Computed values

formula; case; method; remark; energy of the substitutional B above the most stable state of B there [eV]
diffusion of B along the Mo(110)–β-Si3N4(0001) coincidence boundary; 15:2 coincidence cell, rotation angle 19.5°, Si3N4 strained by 3.6% and 1.5%; RPBE; "the same calculation in r2SCAN missed its lab check; an idealized interface"; 0.63